| crystal | symmetry | case | method | surface formation energy [J/m^2] |
|---|---|---|---|---|
| Rb2PtO2 | Immm | (001) surface | r²SCAN | 0.44 |
| MnCo3Si4 | R3 | (10-11) surface | r²SCAN | 1.94 |